compound, space group, case, theory, result
orthorhombic TiSi, Cmmm, -, GGA-PBE, longest Si bond length in the first coordination shell 2.840 Å
monoclinic Ge2SiN4, Cc, -4.5% biaxial strain in the (010) plane, GGA-PBEsol, longest Si bond length in the first coordination shell 1.745 Å; strain perpendicular to the (010) plane 2.755 %
TiSi2O6, C222, -1% uniaxial strain along [100], GGA-PBEsol, longest Si bond length in the first coordination shell 1.626 Å; average lateral strain 0.341 %
orthorhombic SnSiO4, C2221, +2.4% uniaxial strain along [100], GGA-PBE, longest Si bond length in the first coordination shell 1.643 Å; average lateral strain -0.501 %
orthorhombic Si2GeO6, C222, +0.8% uniaxial strain along [100], GGA-PBEsol, longest Si bond length in the first coordination shell 1.621 Å; average lateral strain -0.282 %
Sn2GeSiO8, Pm, -3% biaxial strain in the (001) plane, GGA-PBEsol, longest Si bond length in the first coordination shell 1.862 Å; strain perpendicular to the (001) plane 3.419 %
orthorhombic MoSi2C3, Imm2, -1.5% uniaxial strain along [100], GGA-PBE, longest Si bond length in the first coordination shell 1.902 Å; average lateral strain 0.304 %
Si3GeSn2, Imm2, -, GGA-PBEsol, longest Si bond length in the first coordination shell 2.578 Å
Hf3Ni2Si3, Cmcm, -, GGA-PBE, longest Si bond length in the first coordination shell 2.906 Å
orthorhombic Ti2NbVSi4, Pmmm, -1.5% biaxial strain in the (001) plane, GGA-PBE, longest Si bond length in the first coordination shell 2.943 Å; strain perpendicular to the (001) plane 1.693 %
monoclinic IrPtGeSi, Pm, +1.5% biaxial strain in the (001) plane, GGA-PBE, longest Si bond length in the first coordination shell 2.963 Å; strain perpendicular to the (001) plane -1.441 %
coesite (SiO2), C2/c, +0.75% biaxial strain in the (001) plane, r²SCAN, longest Si bond length in the first coordination shell 1.626 Å; strain perpendicular to the (001) plane -0.407 %
triclinic Ti2SiGeN4O2, P1, -0.5% biaxial strain in the (001) plane, GGA-PBEsol, longest Si bond length in the first coordination shell 1.748 Å; strain perpendicular to the (001) plane 0.474 %
sillimanite (Al2SiO5), -, +2% uniaxial strain along [001], GGA-PBEsol, longest Si bond length in the first coordination shell 1.656 Å; average lateral strain -0.520 %
Si3C2Ge, Cm, at 6 GPa, GGA-PBEsol, longest Si bond length in the first coordination shell 2.426 Å; change in cell volume -9.466 %
SrSi6N8, Imm2, -4.5% uniaxial strain along [001], r²SCAN, longest Si bond length in the first coordination shell 1.754 Å; average lateral strain 0.894 %